First-principles data

r2SCAN+rVV10 predicts that C₁₂H₁₄N₄O₃ [P1̄] has a compression modulus of 12 GPa.
DFT-r2SCAN predicts that Al₂Ni₅Si [Pbam] has a compression modulus of 198 GPa.
DFT-r2SCAN gives Ga₄PtIr₃ [P4/mmm] a compression modulus of 227 GPa.
DFT-r2SCAN predicts that La2Pt5Cu5 [Pmmm] has a compression modulus of 158 GPa.
DFT-r2SCAN gives Tc5Si3 [I4/mcm] a compression modulus of 282 GPa.
DFT-r2SCAN predicts that Ca2Ir2Zn3Sn [Cm] has a compression modulus of 61 GPa.
DFT-r2SCAN predicts that Al₄W₂Ca [I4/mmm] has a compression modulus of 138 GPa.
r2SCAN+rVV10 gives C₂HK₅N₄ [P4/ncc] a compression modulus of 30 GPa.
r2SCAN+rVV10 predicts that BiSr₃N [Pm3̄m] has a compression modulus of 49 GPa.
r2SCAN+rVV10 predicts that (C₂H₁₀N₂)Br₂ [C2/m] has a compression modulus of 19 GPa.
DFT-r2SCAN gives ordered Hf₁.₅Zr₀.₅Ag [P4mm] a compression modulus of 117 GPa.
DFT-r2SCAN predicts that Al₁₆Rh₇Hf₆ [Fm3̄m] has a compression modulus of 158 GPa.
DFT-r2SCAN gives Al₁₅Mg₂Ba₂ [R3̄m] a compression modulus of 61 GPa.
DFT-r2SCAN predicts that TiTa2NbB4 [Pmm2] has a compression modulus of 273 GPa.
DFT-r2SCAN gives SnRh₅ [Cmmm] a compression modulus of 240 GPa.
DFT-r2SCAN predicts that TiHf₂Ba₃O₉ [P3̄m1] has a compression modulus of 174 GPa.